Calculations on BaSrF2Br2 (R-3m, #166) with vdW-DF-C09 yield a volume of 26.1 Å³/atom.

Calculations on In2SbBr (P-6m2, #187) with PBE+D4 yield a density of states within about 0.2 eV of the Fermi level of 0.435 states/eV per atom.

Calculations on Cu4CoNiSn2 (Amm2, #38) with LDA yield a volume of 12.9 Å³/atom.

With PBE+D3(BJ), we obtain for GeMoP2F4 (Amm2, #38) a calculated smallest direct gap of 1.088 eV.

With PBE+U, we obtain for Cr7PbO12 (R-3) a lattice constant a of 10.45 Å and a lattice constant c of 6.679 Å.

Calculations on LiNi5O5F (P4/mmm) with PBE+U yield a lattice constant a of 2.962 Å and a lattice constant c of 12.67 Å.

Calculations on ordered Cd0.5Zn0.5O (Cm, #8) (ε_biax = -1.5% in the (001) plane) with GGA-PBE yield a longest distance from O to its first shell of neighbours of 2.253 Å and a strain normal to the (001) plane of 1.729 %.

With GGA-PBE, we obtain for Li4CoF7 (F-43m) a density of 2.493 g/cm³.